First-principles data

WIr2Ni [I4/mmm] by DFT (r2SCAN) => ρ_calc 18.99 g/cm^3, mean NN distance 2.668 Å, cell length a 3.854 Å, unit-cell parameter c 7.382 Å, avg. NN distance at the Ir site (12 neighbors) 2.687 Å
MgPdCuGa [F-43m] by DFT (r2SCAN) => ρ_calc 7.610 g/cm^3, mean NN distance 2.655 Å, cell length a 6.131 Å, avg. NN distance at the Ga site (8 neighbors) 2.655 Å
LiSbAs2 [I-42d, tetragonal] by DFT (r2SCAN) => ρ_calc 4.379 g/cm^3, mean NN distance 2.573 Å, cell length a 6.107 Å, unit-cell parameter c 11.33 Å, avg. NN distance at the Li site (4 neighbors) 2.564 Å
MgYPdCu [F-43m, cubic] by DFT (r2SCAN) => ρ_calc 6.310 g/cm^3, mean NN distance 2.893 Å, cell length a 6.680 Å, avg. NN distance at the Cu site (8 neighbors) 2.893 Å